[HISS] interstitial H atom in the vicinity of the a-Al₂O₃/a-Si₃N₄ interface, 3.8 Å into the amorphous Si3N4 from interface 2, bonded to 1 N at charge +1, bonded to 1 Si at charge -1 (remark: one site in one model; shallow levels aren't counted; its depth differs with its charge): preferred charge state for a Fermi level at the valence band top of amorphous Si₃N₄ = 1 e, stable defect charge for the Fermi level at the bottom of the conduction band of amorphous Si₃N₄ = -1 e
[HISS] interstitial N near the interface of SiO2 on Si3N4, 1.7 Å into the amorphous SiO2 from interface 1, bonded to 3 Si at charge +1, bonded to 2 Si at charge -3 (remark: one site in one model; shallow levels aren't counted; includes a wider rearrangement of the stack; the defect moves or rebonds away from this site; its depth differs with its charge): preferred charge state for a Fermi level at the valence band top of amorphous Si₃N₄ = 1 e, stable defect charge for the Fermi level at the bottom of the conduction band of amorphous Si₃N₄ = -3 e